DFT results

[GGA-PBEsol] FePd3Ge4 (Pm): shear modulus = 60 GPa, elastic modulus (E) = 158 GPa
[r2SCAN+rVV10] triclinic As4Te4 (P-1), NSP calculation: shear modulus = 8.7 GPa, elastic modulus (E) = 22 GPa
[r²SCAN] tetragonal Fe5Ga3 (I4/mmm): shear modulus = 64 GPa, elastic modulus (E) = 167 GPa
[r²SCAN] tetragonal TiTa2NbFe8Sn4 (P4/mmm): shear modulus = 90 GPa, elastic modulus (E) = 225 GPa